With optB88-vdW, we obtain for LuScNi$_{2}$Ga$_{4}$ in Amm2, No. 38 (remark: doubtful: it includes the strain energy of another functional's geometry) a formation energy referenced to the Cmcm phases of ScNiGa$_{2}$ and LuNiGa$_{2}$ of 2.699 meV per atom.